Calculated properties

rev-vdW-DF2 gives GeWS3Se (space group P3m1) (at 3 GPa) an average volume per atom of 18.4 Å^3/atom. Stillinger-Weber (force field) predicts that CdZn4S5 (space group R3m) (+1.2% biaxial strain in the (10-10) plane) has an average volume per atom of 21.0 Å^3/atom.